We ran PET-OMAD-S (machine-learned potential) on SnZrICl5 [P1] and found that its speed of sound (shear waves, polycrystal) is 1.438 km s⁻¹ and its ΘD (elastic) is 152.9 K. We ran DFT (LDA) on NaMgBN2 [I-4m2] (remark: doubtful: it includes the strain energy of another functional's geometry) and found that its heat of formation is -0.9 eV/atom. We ran hybrid DFT (HSE06) on the yttrium gallium selenide Y3GaSe2 [Immm] (biaxial ε∥ = +2%, (001) plane) and found that its computed Eg is 0.0 eV. We ran rev-vdW-DF2 on GaS [R-3m] (-1% uniaxial strain along [11-20]) and found that its total energy per atom referenced to zero strain is 0.696 meV/atom and its applied uniaxial stress (σ > 0 for tension) is -0.993 GPa. When Ir3Sn2Pb intermetallic [R32] is calculated with DFT (LDA), the heat of formation is -0.1 eV/atom. When In3AlP2Sb2 [Pmm2] is calculated with hybrid DFT (HSE06), the me* is 0.07 m0. When the barium magnesium arsenide BaMg2As2 [I4/mmm] is calculated with DFT (PBEsol), the bulk modulus B is 44 GPa. We ran PET-OMAD-S (machine-learned potential) on MgNbGa2 intermetallic [P4/mmm] (remark: without LO-TO splitting) and found that its highest phonon wavenumber at q = 0 (without LO–TO splitting) is 303 cm^-1.